Relaxed structures from a DFT study of Be on Si's site at the Si core of the basal 30° Shockley partial in SiC (P63mc)

They can include metastable forms and reference structures, such as a clean host or a free molecule. Learned potentials proposed many of the starting structures, and made any amorphous part.

The defect in the dipole's cell (BeC448Si447, charge -2), relaxed in r2SCAN:
896
Lattice="19.1785 -20.1684 -0.681 18.2296 20.1684 0.7312 0 0 12.3107" pbc="T T T"
Si 11.869 0.265 0.047
Si 20.823 -2.198 0.134
C 15.397 -0.33 0.088
C 17.268 -17.956 0.193
Si 20.83 -17.334 0.196
C 20.887 -15.442 0.25
C 20.898 -5.353 0.242
Si 19.108 -4.728 0.23
C 19.053 -2.833 0.159
C 24.43 -2.8 0.185
Si 15.493 -2.219 0.194
Si 26.217 -2.131 0.194
C 15.552 -15.433 0.288
Si 19.109 -14.811 0.261
C 19.141 -12.913 0.292
C 24.502 -12.927 0.314
Si 15.583 -12.291 0.327
Si 20.924 -12.29 0.292
C 15.593 -10.402 0.327
C 20.933 -10.398 0.303
Si 17.369 -9.773 0.303
Si 22.714 -9.761 0.323
C 17.363 -7.878 0.285
C 22.706 -7.861 0.317
Si 15.583 -7.262 0.3
Si 20.92 -7.243 0.284
C 15.563 -5.375 0.272
Si 13.783 -4.757 0.312
Si 24.478 -4.692 0.277
C 13.743 -2.862 0.277
Si 10.249 -2.318 0.338
C 13.807 -12.9 0.367
C 10.257 -10.39 0.429
C 26.288 -10.404 0.384
Si 12.037 -9.777 0.378
Si 28.071 -9.765 0.45
C 12.033 -7.892 0.358
Si 10.253 -7.287 0.419
Si 26.286 -7.207 0.391
C 10.249 -5.413 0.422
C 26.279 -5.304 0.358
C 28.066 -7.858 0.475
Si 8.479 -4.786 0.496
Si 29.893 -4.681 0.541
C 8.486 -2.906 0.536
C 31.671 -5.353 0.595
C 29.934 -2.805 0.595
Si 8.666 0.248 0.592
C 3.219 -2.844 0.666
Si 4.995 -2.221 0.651
Si 31.733 -2.135 0.689
C 5.073 -0.327 0.749
C 31.879 -0.296 0.833
Si 3.321 0.312 0.777
Si 35.406 0.318 0.837
Be 30.163 0.361 0.934
C 3.425 2.203 0.874
Si 7.049 2.788 0.938
C 8.848 2.115 0.99
C 30.204 2.267 1.042
Si 33.725 2.837 0.964
C 7.09 4.685 0.996
Si 5.301 5.338 0.965
Si 7.111 7.862 1.04
Si 28.517 2.954 1.148
Si 10.698 5.298 1.123
Si 32.011 5.368 1.073
C 10.69 7.211 1.124
C 28.485 4.833 1.169
Si 26.717 5.415 1.244
C 26.706 7.3 1.235
Si 12.473 7.855 1.206
Si 28.489 7.899 1.175
C 12.465 9.752 1.216
Si 24.928 10.397 1.229
C 24.928 12.281 1.224
Si 12.47 12.93 1.247
C 25.001 2.252 1.32
C 12.498 4.683 1.259
C 23.184 4.752 1.325
Si 16.08 5.35 1.329
Si 21.41 5.37 1.344
C 16.053 7.245 1.284
C 21.385 7.264 1.311
Si 17.829 7.876 1.305
Si 23.157 7.894 1.286
C 17.818 9.765 1.293
C 23.15 9.776 1.267
Si 14.248 10.393 1.262
Si 19.597 10.399 1.293
C 14.253 12.29 1.281
C 19.603 12.293 1.3
Si 17.825 12.918 1.308
Si 23.158 12.908 1.271
C 17.851 14.806 1.339
C 23.173 14.792 1.301
Si 16.075 15.445 1.338
Si 21.407 15.432 1.337
Si 25.099 0.35 1.44
C 14.342 2.189 1.424
C 19.708 2.216 1.43
Si 12.526 2.786 1.355
Si 17.922 2.836 1.428
Si 23.235 2.861 1.374
C 17.867 4.726 1.36
C 16.128 17.336 1.399
Si 17.913 17.967 1.417
C 23.349 -0.294 1.527
Si 19.813 0.32 1.536
C 18.001 19.861 1.495
C 18.061 -0.321 1.576
Si 14.455 0.298 1.601
C 19.93 -17.959 1.721
Si 18.159 -17.332 1.739
C 16.395 -2.846 1.733
C 21.73 -2.821 1.696
Si 18.153 -2.21 1.687
Si 23.508 -2.177 1.689
C 12.664 -0.352 1.695
C 18.215 -15.439 1.795
Si 16.441 -14.809 1.825
Si 21.79 -14.816 1.798
C 21.819 -12.916 1.829
Si 18.249 -12.292 1.836
C 18.261 -10.401 1.841
Si 20.039 -9.768 1.839
C 14.695 -7.88 1.848
C 20.031 -7.871 1.824
Si 18.249 -7.252 1.817
C 18.226 -5.364 1.781
C 23.582 -5.335 1.819
Si 16.443 -4.739 1.793
Si 21.786 -4.715 1.775
C 27.206 -2.719 1.808
Si 12.829 -2.234 1.808
C 16.472 -12.911 1.857
Si 12.925 -12.279 1.917
Si 23.605 -12.293 1.851
C 12.928 -10.396 1.909
C 23.61 -10.397 1.869
Si 14.702 -9.773 1.868
Si 25.394 -9.757 1.913
C 25.387 -7.849 1.919
Si 12.914 -7.268 1.884
Si 23.6 -7.227 1.86
C 12.895 -5.379 1.868
Si 11.114 -4.759 1.944
Si 27.196 -4.639 1.899
Si 9.366 -9.777 1.977
C 9.362 -7.898 1.963
Si 7.589 -7.278 2.023
Si 28.965 -7.215 2.031
C 7.597 -5.4 2.046
C 28.974 -5.32 2.048
C 11.068 -2.832 1.951
Si 5.837 -4.75 2.106
Si 7.664 -2.259 2.118
Si 29.07 -2.1 2.131
Si 32.574 -4.71 2.156
C 5.875 -2.856 2.164
C 32.626 -2.826 2.224
Si 2.342 -2.208 2.216
C 7.826 -0.367 2.196
Si 34.415 -2.19 2.264
C 2.419 -0.313 2.294
Si 0.66 0.318 2.316
Si 6.023 0.287 2.277
Si 27.669 0.544 2.344
C 34.517 -0.3 2.369
Si 32.721 0.32 2.363
C 6.125 2.175 2.445
Si 4.341 2.82 2.43
C 29.258 -0.301 2.476
C 32.843 2.22 2.498
Si 31.075 2.85 2.543
C 4.394 4.713 2.488
Si 9.781 2.728 2.62
C 9.792 4.645 2.626
C 31.13 4.761 2.626
Si 8 5.31 2.559
C 8.008 7.221 2.584
C 27.622 2.372 2.711
Si 29.374 5.413 2.695
C 29.377 7.299 2.707
Si 9.793 7.852 2.652
C 9.787 9.754 2.679
Si 11.569 10.396 2.745
Si 25.866 2.912 2.826
C 25.828 4.792 2.802
Si 13.397 5.33 2.8
Si 24.06 5.393 2.847
C 13.376 7.23 2.761
C 24.043 7.282 2.823
Si 15.155 7.867 2.811
Si 20.496 7.883 2.847
Si 25.82 7.9 2.779
C 15.144 9.758 2.807
C 20.486 9.77 2.831
C 25.815 9.778 2.761
Si 16.925 10.396 2.829
Si 22.263 10.401 2.811
C 11.569 12.299 2.771
C 16.931 12.291 2.842
C 22.267 12.291 2.812
Si 15.15 12.921 2.83
Si 20.494 12.915 2.84
C 11.608 2.135 2.897
C 22.358 2.23 2.933
C 15.192 4.713 2.868
C 20.529 4.736 2.895
Si 18.749 5.36 2.891
C 18.722 7.255 2.851
C 15.176 14.808 2.861
C 20.515 14.802 2.87
Si 18.745 15.438 2.887
C 18.793 17.331 2.945
C 26.05 -0.24 2.996
Si 22.456 0.334 3.047
C 17.039 2.206 2.977
Si 15.242 2.824 2.951
Si 20.583 2.846 2.954
C 15.405 -0.334 3.133
C 20.702 -0.311 3.094
Si 17.154 0.31 3.09
C 19.051 -2.833 3.24
Si 20.819 -2.198 3.214
C 17.269 -17.955 3.27
Si 20.831 -17.334 3.271
C 20.888 -15.442 3.327
Si 19.109 -14.811 3.338
C 15.564 -5.375 3.347
C 20.896 -5.353 3.321
Si 19.107 -4.728 3.308
C 13.743 -2.867 3.333
C 24.449 -2.785 3.261
Si 15.494 -2.223 3.259
Si 26.247 -2.104 3.272
Si 11.793 0.255 3.296
C 15.554 -15.433 3.366
C 13.809 -12.898 3.447
C 19.141 -12.913 3.369
C 24.5 -12.924 3.392
Si 15.584 -12.29 3.404
Si 20.924 -12.29 3.369
C 15.594 -10.402 3.401
C 20.932 -10.398 3.38
Si 17.369 -9.773 3.38
Si 22.714 -9.762 3.401
C 12.033 -7.892 3.435
C 17.363 -7.878 3.361
C 22.705 -7.863 3.395
Si 15.584 -7.262 3.377
Si 20.92 -7.243 3.362
C 26.283 -5.298 3.431
Si 13.784 -4.759 3.385
Si 24.484 -4.684 3.353
C 10.257 -10.388 3.508
C 26.288 -10.404 3.461
Si 12.037 -9.777 3.454
Si 28.071 -9.764 3.527
Si 10.253 -7.289 3.487
Si 26.287 -7.205 3.466
C 10.248 -5.416 3.493
C 28.067 -7.856 3.552
Si 8.476 -4.791 3.585
Si 29.893 -4.688 3.619
C 8.474 -2.917 3.647
Si 10.229 -2.317 3.598
C 31.672 -5.354 3.672
C 3.219 -2.844 3.737
C 29.94 -2.807 3.687
Si 4.997 -2.221 3.72
Si 31.743 -2.178 3.767
C 5.082 -0.326 3.792
Si 3.325 0.312 3.834
Si 8.593 0.262 3.841
C 31.857 -0.292 3.93
Si 35.412 0.32 3.909
C 3.427 2.202 3.948
Si 30.083 0.344 3.97
Si 7.035 2.803 4.023
Si 33.728 2.839 4.032
Si 5.298 5.343 4.043
C 8.812 2.138 4.086
C 30.207 2.242 4.113
C 7.082 4.695 4.075
Si 32.016 5.373 4.148
Si 7.111 7.862 4.118
C 10.218 -0.506 4.16
Si 28.48 2.92 4.228
C 28.488 4.805 4.25
Si 10.7 5.298 4.197
C 10.691 7.211 4.2
C 12.504 4.688 4.33
Si 26.718 5.41 4.321
C 26.71 7.295 4.312
Si 12.473 7.854 4.283
Si 28.49 7.902 4.253
C 12.465 9.752 4.293
C 23.15 9.777 4.345
Si 14.248 10.392 4.339
Si 24.928 10.398 4.306
C 24.929 12.282 4.301
Si 12.471 12.929 4.324
Si 23.158 12.908 4.346
C 24.999 2.262 4.394
Si 12.539 2.796 4.426
Si 23.232 2.863 4.449
C 17.865 4.725 4.438
C 23.183 4.754 4.402
Si 16.078 5.348 4.407
Si 21.409 5.371 4.422
C 16.052 7.244 4.362
C 21.384 7.265 4.388
Si 17.829 7.876 4.383
Si 23.156 7.894 4.363
C 17.818 9.765 4.371
Si 19.597 10.399 4.371
C 14.253 12.29 4.359
C 19.603 12.292 4.378
Si 17.825 12.918 4.386
C 17.851 14.805 4.417
C 23.173 14.792 4.374
Si 16.076 15.444 4.414
Si 21.407 15.432 4.412
Si 25.122 0.367 4.496
C 14.358 2.191 4.496
C 19.705 2.215 4.509
Si 17.919 2.835 4.507
C 16.131 17.335 4.475
Si 17.915 17.966 4.494
C 23.363 -0.288 4.591
Si 19.803 0.319 4.616
C 18.003 19.86 4.575
C 18.043 -0.32 4.657
Si 14.539 0.297 4.664
C 19.933 -17.96 4.798
Si 18.161 -17.332 4.816
C 16.384 -2.842 4.812
C 21.734 -2.819 4.77
Si 18.146 -2.209 4.765
Si 23.512 -2.171 4.76
C 12.848 -0.366 4.752
C 18.216 -15.439 4.873
Si 16.442 -14.81 4.903
Si 21.787 -14.812 4.876
C 16.472 -12.911 4.935
C 21.818 -12.914 4.907
Si 18.25 -12.292 4.914
Si 23.605 -12.293 4.929
C 18.26 -10.401 4.918
C 23.61 -10.396 4.947
Si 14.707 -9.779 4.946
Si 20.038 -9.768 4.916
C 14.706 -7.893 4.925
C 20.03 -7.871 4.902
Si 18.247 -7.252 4.895
Si 23.6 -7.227 4.936
C 12.928 -5.418 4.945
C 18.223 -5.363 4.859
C 23.583 -5.334 4.892
Si 16.438 -4.738 4.872
Si 21.788 -4.714 4.851
C 27.199 -2.729 4.893
Si 12.875 -2.261 4.882
Si 12.926 -12.277 4.994
C 12.929 -10.395 4.987
Si 25.394 -9.757 4.99
C 9.365 -7.89 5.042
C 25.388 -7.847 4.995
Si 12.93 -7.288 4.962
Si 11.154 -4.838 5.019
Si 27.192 -4.649 4.977
C 11.168 -3.008 5.021
Si 9.367 -9.773 5.055
Si 7.588 -7.279 5.102
Si 28.965 -7.219 5.109
C 7.59 -5.405 5.126
C 28.973 -5.322 5.125
Si 5.827 -4.756 5.184
Si 32.579 -4.717 5.232
C 5.843 -2.869 5.243
Si 7.601 -2.251 5.199
Si 29.031 -2.133 5.209
C 32.637 -2.828 5.301
Si 2.35 -2.208 5.293
Si 34.428 -2.197 5.34
C 7.615 -0.357 5.296
C 2.438 -0.313 5.37
C 34.528 -0.305 5.439
Si 0.67 0.317 5.393
Si 5.927 0.303 5.369
C 29.17 -0.256 5.524
Si 32.764 0.329 5.46
C 6.101 2.188 5.525
Si 4.331 2.832 5.51
C 32.849 2.221 5.574
Si 31.092 2.857 5.637
C 4.388 4.721 5.566
Si 8.002 5.311 5.636
Si 9.8 2.741 5.688
C 9.797 4.652 5.702
C 31.129 4.754 5.696
C 8.008 7.221 5.662
Si 9.793 7.851 5.73
C 27.593 2.373 5.785
Si 29.374 5.416 5.766
C 13.375 7.228 5.839
C 29.379 7.298 5.781
C 9.787 9.754 5.756
C 25.816 9.779 5.838
Si 11.569 10.396 5.822
C 11.569 12.299 5.848
C 10.245 -0.515 5.9
Si 25.844 2.924 5.903
C 15.19 4.712 5.949
C 25.823 4.798 5.881
Si 13.395 5.327 5.881
Si 24.056 5.397 5.925
C 18.722 7.255 5.929
C 24.043 7.284 5.9
Si 15.154 7.866 5.889
Si 20.496 7.884 5.925
Si 25.821 7.9 5.856
C 15.144 9.758 5.884
C 20.486 9.77 5.908
Si 16.925 10.395 5.907
Si 22.263 10.402 5.888
C 16.932 12.29 5.92
C 22.268 12.292 5.89
Si 15.151 12.919 5.907
Si 20.495 12.916 5.917
C 15.178 14.807 5.938
C 20.517 14.803 5.948
C 25.95 -0.284 6.05
C 11.639 2.154 5.956
C 22.361 2.23 6.011
Si 15.238 2.823 6.032
Si 20.584 2.846 6.032
C 20.529 4.736 5.973
Si 18.75 5.36 5.969
Si 18.746 15.439 5.965
C 18.797 17.332 6.023
Si 22.464 0.334 6.117
Si 27.6 0.551 6.147
C 17.037 2.206 6.059
C 15.397 -0.33 6.243
C 20.708 -0.311 6.168
Si 11.87 0.265 6.203
Si 17.149 0.311 6.188
C 17.269 -17.956 6.348
C 19.052 -2.833 6.315
C 24.432 -2.8 6.34
Si 15.493 -2.219 6.349
Si 20.821 -2.198 6.289
Si 20.83 -17.333 6.351
C 15.553 -15.434 6.443
C 20.887 -15.442 6.405
Si 19.11 -14.811 6.416
C 19.142 -12.913 6.447
Si 20.924 -12.29 6.447
C 17.362 -7.879 6.44
Si 20.92 -7.243 6.439
C 15.563 -5.375 6.428
C 20.897 -5.353 6.397
Si 19.108 -4.728 6.385
Si 24.477 -4.693 6.432
C 13.743 -2.862 6.432
Si 26.216 -2.134 6.35
C 13.807 -12.903 6.523
C 24.502 -12.927 6.469
Si 15.584 -12.292 6.483
C 15.593 -10.403 6.482
C 20.933 -10.398 6.458
C 26.288 -10.404 6.538
Si 12.037 -9.777 6.533
Si 17.369 -9.773 6.458
Si 22.714 -9.761 6.478
C 12.033 -7.891 6.513
C 22.706 -7.861 6.472
Si 15.583 -7.262 6.455
Si 26.286 -7.207 6.545
C 26.281 -5.3 6.51
Si 13.783 -4.756 6.468
Si 10.25 -2.318 6.493
C 10.257 -10.391 6.585
Si 28.071 -9.765 6.605
C 28.066 -7.857 6.63
Si 10.253 -7.287 6.574
C 10.249 -5.413 6.578
C 31.672 -5.351 6.75
Si 8.479 -4.785 6.652
Si 29.893 -4.692 6.694
C 8.486 -2.906 6.691
Si 8.666 0.248 6.748
C 3.219 -2.844 6.821
C 29.94 -2.802 6.752
Si 4.995 -2.222 6.806
Si 31.752 -2.187 6.842
C 5.073 -0.327 6.904
Si 3.322 0.312 6.932
C 31.887 -0.296 6.99
Si 35.413 0.32 6.992
C 3.425 2.203 7.029
Si 30.146 0.341 7.063
C 8.848 2.115 7.145
Si 7.049 2.788 7.093
Si 33.732 2.84 7.119
Si 5.301 5.338 7.12
C 30.207 2.244 7.185
C 7.09 4.685 7.151
Si 32.014 5.368 7.23
Si 7.111 7.862 7.195
Si 28.484 2.964 7.304
C 28.493 4.827 7.324
Si 10.698 5.298 7.278
C 10.69 7.211 7.279
Si 28.491 7.9 7.331
C 12.498 4.683 7.415
Si 26.715 5.415 7.4
C 16.053 7.245 7.44
C 26.709 7.297 7.39
Si 12.473 7.855 7.361
Si 23.157 7.894 7.442
C 12.465 9.752 7.371
C 17.818 9.765 7.448
C 23.15 9.776 7.423
Si 14.248 10.392 7.417
Si 19.597 10.399 7.449
Si 24.928 10.397 7.385
C 14.253 12.29 7.437
C 24.928 12.28 7.38
Si 12.471 12.928 7.402
Si 23.158 12.908 7.426
C 25 2.252 7.476
Si 12.526 2.786 7.51
Si 23.231 2.861 7.531
C 17.867 4.726 7.515
C 23.184 4.752 7.48
Si 16.08 5.35 7.484
Si 21.409 5.37 7.5
C 21.385 7.264 7.466
Si 17.829 7.876 7.461
C 19.603 12.292 7.455
Si 17.826 12.917 7.464
C 17.852 14.805 7.494
C 23.173 14.792 7.457
Si 16.076 15.442 7.493
Si 21.407 15.431 7.492
Si 25.086 0.349 7.598
C 14.342 2.189 7.579
C 19.708 2.216 7.586
Si 17.922 2.836 7.584
C 16.132 17.334 7.554
Si 17.917 17.965 7.572
C 18.061 -0.321 7.732
C 23.346 -0.297 7.684
Si 19.812 0.32 7.692
C 18.002 19.86 7.65
Si 18.153 -2.21 7.842
Si 23.507 -2.18 7.845
Si 14.454 0.298 7.757
C 19.93 -17.959 7.876
Si 18.16 -17.331 7.896
C 18.216 -15.439 7.95
C 18.226 -5.364 7.936
Si 16.443 -4.739 7.949
Si 21.785 -4.716 7.93
C 16.395 -2.846 7.888
C 21.73 -2.822 7.85
C 12.664 -0.352 7.851
Si 16.442 -14.81 7.983
Si 21.79 -14.816 7.953
C 16.472 -12.912 8.012
C 21.819 -12.916 7.984
Si 18.25 -12.292 7.991
Si 23.605 -12.293 8.006
C 18.26 -10.401 7.996
C 23.61 -10.397 8.024
Si 14.702 -9.774 8.024
Si 20.039 -9.768 7.994
C 14.695 -7.88 8.003
C 20.031 -7.871 7.98
Si 12.914 -7.268 8.04
Si 18.249 -7.253 7.972
Si 23.599 -7.228 8.015
C 12.895 -5.379 8.023
C 23.581 -5.335 7.973
C 27.206 -2.723 7.968
Si 12.829 -2.234 7.964
Si 12.925 -12.279 8.073
C 12.928 -10.397 8.063
Si 9.365 -9.777 8.132
Si 25.394 -9.758 8.068
C 9.362 -7.899 8.119
C 25.387 -7.85 8.073
Si 11.114 -4.759 8.1
Si 27.193 -4.65 8.057
C 11.068 -2.832 8.107
Si 7.589 -7.278 8.178
Si 28.965 -7.219 8.187
C 7.597 -5.4 8.201
C 28.975 -5.321 8.202
Si 5.837 -4.75 8.261
Si 32.577 -4.716 8.315
C 5.876 -2.856 8.319
Si 7.664 -2.259 8.273
Si 29.06 -2.151 8.297
C 32.631 -2.825 8.382
Si 2.343 -2.208 8.371
Si 34.425 -2.198 8.422
C 7.826 -0.367 8.351
C 2.42 -0.313 8.448
Si 6.023 0.287 8.433
C 34.522 -0.305 8.52
Si 0.662 0.318 8.471
Si 27.651 0.543 8.514
C 29.29 -0.293 8.6
Si 32.753 0.326 8.566
C 6.125 2.175 8.6
Si 4.341 2.82 8.585
C 4.394 4.713 8.643
C 32.846 2.219 8.654
Si 31.087 2.85 8.737
Si 8 5.31 8.715
C 8.008 7.221 8.74
Si 9.781 2.728 8.775
C 9.792 4.645 8.781
C 31.127 4.749 8.775
Si 9.793 7.851 8.808
C 9.787 9.754 8.834
C 27.625 2.366 8.868
Si 29.372 5.41 8.858
C 13.376 7.23 8.916
C 29.378 7.295 8.862
Si 25.821 7.899 8.936
C 25.816 9.777 8.916
Si 11.569 10.396 8.9
C 11.569 12.299 8.926
Si 25.861 2.911 8.987
C 15.192 4.713 9.024
C 25.83 4.79 8.957
Si 13.397 5.33 8.956
Si 18.749 5.36 9.047
Si 24.061 5.392 9.003
C 18.722 7.255 9.006
C 24.044 7.281 8.978
Si 15.155 7.867 8.966
Si 20.496 7.883 9.003
C 15.144 9.758 8.962
C 20.486 9.77 8.986
Si 16.925 10.396 8.985
Si 22.263 10.401 8.966
C 16.932 12.291 8.998
C 22.267 12.29 8.967
Si 15.15 12.919 8.986
Si 20.494 12.915 8.995
C 15.177 14.807 9.017
C 20.516 14.802 9.026
Si 18.745 15.438 9.043
C 26.058 -0.251 9.147
C 11.608 2.135 9.052
C 17.039 2.206 9.132
C 22.359 2.23 9.089
Si 15.242 2.824 9.107
Si 20.583 2.846 9.111
C 20.529 4.736 9.051
C 18.794 17.33 9.101
C 20.702 -0.311 9.25
Si 17.153 0.31 9.245
Si 22.456 0.334 9.206
C 15.405 -0.334 9.288
C 17.269 -17.955 9.425
Si 20.831 -17.334 9.427
C 19.051 -2.833 9.395
C 24.447 -2.788 9.415
Si 15.494 -2.223 9.414
Si 20.819 -2.198 9.37
Si 26.244 -2.12 9.441
C 15.554 -15.434 9.52
C 20.888 -15.442 9.482
Si 19.109 -14.811 9.494
C 19.141 -12.913 9.525
C 24.499 -12.924 9.547
Si 20.924 -12.29 9.525
C 20.932 -10.398 9.536
Si 17.369 -9.773 9.535
C 17.363 -7.878 9.516
C 22.706 -7.863 9.55
Si 15.584 -7.262 9.532
Si 20.92 -7.243 9.517
C 15.564 -5.375 9.502
C 20.896 -5.353 9.476
Si 13.784 -4.759 9.54
Si 19.107 -4.728 9.464
Si 24.482 -4.688 9.509
C 13.743 -2.867 9.489
Si 11.793 0.255 9.451
C 13.808 -12.901 9.598
Si 15.584 -12.291 9.558
C 15.593 -10.403 9.556
C 26.288 -10.405 9.616
Si 12.037 -9.777 9.609
Si 22.714 -9.762 9.556
C 12.033 -7.892 9.59
Si 10.253 -7.289 9.642
Si 26.286 -7.209 9.621
C 10.248 -5.416 9.648
C 26.281 -5.305 9.585
C 10.257 -10.389 9.662
Si 28.071 -9.765 9.682
C 28.067 -7.858 9.707
Si 8.476 -4.792 9.741
C 31.671 -5.353 9.829
Si 29.891 -4.693 9.78
C 8.474 -2.917 9.802
C 29.933 -2.811 9.842
Si 10.229 -2.317 9.754
C 3.219 -2.844 9.893
Si 4.997 -2.221 9.875
Si 31.742 -2.18 9.934
C 5.082 -0.327 9.948
Si 3.325 0.312 9.99
Si 8.593 0.262 9.997
C 31.86 -0.294 10.087
Si 35.415 0.32 10.074
C 3.427 2.202 10.104
Si 30.083 0.335 10.201
C 8.812 2.138 10.241
Si 7.035 2.803 10.179
Si 33.728 2.838 10.205
C 7.082 4.695 10.231
Si 5.298 5.343 10.198
C 10.218 -0.507 10.316
C 30.208 2.235 10.275
Si 32.014 5.368 10.311
Si 7.111 7.862 10.273
Si 28.483 2.912 10.401
C 28.489 4.8 10.406
Si 10.7 5.298 10.352
C 10.691 7.211 10.355
Si 12.473 7.854 10.438
Si 28.49 7.901 10.41
C 12.465 9.752 10.448
C 12.504 4.688 10.486
Si 26.719 5.407 10.481
C 16.053 7.244 10.518
C 21.385 7.264 10.544
C 26.71 7.293 10.468
Si 17.829 7.876 10.538
Si 23.157 7.894 10.519
C 17.818 9.765 10.526
C 23.15 9.776 10.5
Si 14.248 10.392 10.495
Si 19.597 10.399 10.526
Si 24.928 10.398 10.462
C 14.253 12.29 10.515
C 19.603 12.292 10.533
C 24.929 12.282 10.456
Si 12.47 12.928 10.481
Si 17.825 12.917 10.542
Si 23.158 12.908 10.501
C 23.174 14.792 10.529
C 25.003 2.259 10.551
Si 12.539 2.796 10.582
Si 23.235 2.861 10.606
C 17.865 4.724 10.593
C 23.184 4.753 10.557
Si 16.078 5.348 10.562
Si 21.41 5.371 10.577
C 17.851 14.805 10.573
Si 16.076 15.443 10.573
Si 21.408 15.432 10.568
C 16.131 17.334 10.633
C 23.369 -0.288 10.744
Si 25.135 0.364 10.666
C 14.358 2.191 10.651
C 19.705 2.215 10.665
Si 17.92 2.834 10.662
Si 17.915 17.966 10.651
C 18.005 19.86 10.728
C 18.043 -0.32 10.812
Si 14.539 0.297 10.819
Si 19.803 0.319 10.772
C 21.735 -2.819 10.925
Si 18.146 -2.209 10.921
Si 23.514 -2.172 10.919
C 12.848 -0.366 10.907
C 19.933 -17.96 10.953
Si 18.159 -17.333 10.974
C 18.216 -15.439 11.028
Si 21.786 -14.812 11.032
C 18.223 -5.363 11.014
C 23.583 -5.335 11.048
Si 16.438 -4.738 11.027
Si 21.788 -4.714 11.007
C 16.384 -2.842 10.967
C 27.186 -2.749 11.046
Si 12.875 -2.261 11.037
Si 16.44 -14.81 11.061
C 16.471 -12.911 11.09
C 21.817 -12.914 11.062
Si 12.925 -12.28 11.149
Si 18.249 -12.292 11.069
Si 23.605 -12.293 11.084
C 12.929 -10.395 11.141
C 18.26 -10.401 11.074
C 23.61 -10.397 11.102
Si 14.707 -9.779 11.101
Si 20.038 -9.768 11.072
Si 25.394 -9.758 11.146
C 14.706 -7.893 11.081
C 20.03 -7.871 11.058
Si 12.931 -7.288 11.117
Si 18.247 -7.252 11.05
Si 23.6 -7.228 11.091
C 12.928 -5.418 11.101
Si 27.187 -4.655 11.135
Si 9.367 -9.774 11.21
C 9.365 -7.89 11.197
C 25.388 -7.849 11.151
Si 11.154 -4.838 11.174
C 11.168 -3.008 11.176
Si 7.588 -7.279 11.258
Si 28.965 -7.219 11.266
C 7.59 -5.405 11.281
C 28.971 -5.326 11.282
Si 5.827 -4.756 11.339
Si 32.576 -4.711 11.394
C 5.843 -2.869 11.399
Si 7.601 -2.251 11.355
Si 2.349 -2.208 11.449
Si 29.017 -2.121 11.374
C 32.631 -2.828 11.459
Si 34.419 -2.191 11.499
C 7.614 -0.357 11.451
C 2.438 -0.313 11.525
Si 0.668 0.317 11.549
Si 5.927 0.303 11.524
C 29.124 -0.293 11.621
C 34.528 -0.301 11.589
Si 32.741 0.32 11.658
C 6.101 2.188 11.68
C 32.846 2.221 11.732
Si 4.33 2.831 11.665
C 4.388 4.721 11.721
Si 9.8 2.741 11.843
Si 31.075 2.835 11.838
C 31.131 4.755 11.847
Si 8.002 5.311 11.792
C 8.008 7.221 11.818
C 27.601 2.365 11.945
C 9.797 4.652 11.858
Si 29.376 5.411 11.928
C 29.378 7.298 11.936
Si 9.793 7.851 11.885
C 9.787 9.754 11.912
C 25.824 4.795 12.037
Si 13.395 5.327 12.036
C 13.375 7.228 11.995
Si 15.154 7.866 12.044
Si 25.821 7.9 12.012
C 15.144 9.758 12.04
C 25.816 9.78 11.992
Si 11.569 10.396 11.978
Si 22.263 10.402 12.044
C 11.569 12.298 12.004
C 22.268 12.292 12.045
C 10.245 -0.515 12.056
C 11.639 2.154 12.112
Si 25.858 2.916 12.063
C 15.19 4.712 12.104
C 20.53 4.735 12.128
Si 18.75 5.36 12.124
Si 24.059 5.395 12.081
C 18.722 7.255 12.084
C 24.043 7.283 12.056
Si 20.496 7.883 12.08
C 20.486 9.77 12.064
Si 16.925 10.396 12.062
C 16.931 12.29 12.075
Si 15.15 12.92 12.064
Si 20.495 12.916 12.073
C 15.177 14.807 12.094
C 20.517 14.803 12.103
Si 18.746 15.439 12.121
C 25.964 -0.284 12.206
C 17.037 2.206 12.214
C 22.363 2.229 12.166
Si 15.238 2.823 12.187
Si 20.586 2.845 12.187
C 18.797 17.332 12.179
C 20.711 -0.31 12.322
Si 17.149 0.311 12.343
Si 22.469 0.333 12.273
Si 27.654 0.531 12.312
